First-principles data

WC gives the (100) surface of MnCoSn4 (I422) (12.9 Å film) (remark: doubtful: it includes the strain energy of another functional's geometry) a surface energy of 1.00 J/m2.

PET-OMAD-S (machine-learned potential) predicts that Au3Ag6In2 (C2/m) has a B_0 of 110 GPa.

DFT-r2SCAN gives Sr2ZnGeN (010) (P21/m) (3.8 Å slab) a surface energy of 0.70 J/m2.

DFT-PBEsol predicts that La2YCu3O6 (110) (C2/m) (7.2 Å slab) has an electron affinity χ of 1.71 eV.

SOGGA11 predicts that SrCoGa5 (P4/mmm) has a D(E) averaged from about 0.4 eV below to about 0.4 eV above E_F of 0.442 states/eV per atom.

MACE-MPA-0+D3(BJ) (machine-learned potential) gives zinc selenide (R3m) an E_f of -0.69 eV atom⁻¹. Experimentally, ZnSe (F-43m) has a formation enthalpy of -163 kJ/mol (298 K).

MGGAC predicts that a (110) film of RuCuZn2 (about 8 Å thick, with silver in place of the outermost copper) has a D(E) averaged from about 0.2 eV below to about 0.2 eV above E_F of 0.455 states/eV per atom.

DFT (LDA) gives Sn substituting for Si (next to 1 Mo, 5 Pt and 2 Si) in MoPt2Si3 (Pmc21) (1 in 12) (remark: doubtful: it includes the strain energy of another functional's geometry) a substitution energy of 1.06 eV.